First-principles data

According to TM, Cu substituting for Co (next to 12 Co) in IrCo7 (space group Fm-3m) (1 in 28) has an electronic DOS in a window of about ±0.4 eV centered on the Fermi energy of 1.130 states/eV per atom, a spin polarization ratio near the Fermi energy of -53.24 %, a net spin magnetisation per cell of 48.22 μB and a highest spin magnetic moment among all atomic sites of 1.859 μB.

At the HSE06 level, substitutional La on the Ba site (LaBa) in Ba2 O9 Ti5 (space group P4/mmm) (sublattice concentration 1/4) shows an electronic DOS in a window of about ±0.4 eV centered on the Fermi energy of 0.206 states/eV per atom.

At the HSE06 level, Cu2 F8 La1 (space group I422) (remark: doubtful: the run may have ended in a false, metastable or unconverged electronic or spin state) shows an electronic DOS in a window of about ±0.4 eV centered on the Fermi energy of 0.239 states/eV per atom, a spin polarization ratio near the Fermi energy of 100 % and a highest spin magnetic moment among all atomic sites of 0.511 μB.

At the HSE06 level, substitutional Mo on the Ti site (MoTi) (site 2 of 2) in C2 N1 Ti3 (space group C2/m) (sublattice concentration 1/15) shows an electronic DOS in a window of about ±0.4 eV centered on the Fermi energy of 0.223 states/eV per atom.

At the rev-vdW-DF2 level, substitutional Mo on the Hf site (MoHf) (12-fold site) in Hf5 Te4 (space group I4/m) (Mo doping level: 6.67%) shows an electronic DOS in a window of about ±0.4 eV centered on the Fermi energy of 0.519 states/eV per atom.

According to PBEsol, Ag1 F6 Pt1 (space group R-3) has an electronic DOS in a window of about ±0.4 eV centered on the Fermi energy of 0.737 states/eV per atom.

According to optPBE-vdW, 2H-tantalum disulfide (space group P63/mmc) has an electronic DOS in a window of about ±0.4 eV centered on the Fermi energy of 0.640 states/eV per atom.

According to v2-sregTM, La5CSe4 (space group I4) has an electronic DOS in a window of about ±0.4 eV centered on the Fermi energy of 0.470 states/eV per atom.